Simulation summary

[BLYP] MgCN2 (R-3m), (11-20) surface, 4.9 Å film (remark: doubtful: it includes the strain energy of another functional's geometry): surface energy = 0.57 J m⁻²
[PBEsol] AlBP₂ (Pmn2₁, orthorhombic), neutral aluminum-site vacancy, 32-atom cell, from the pure elements: energy of formation = 2.41 eV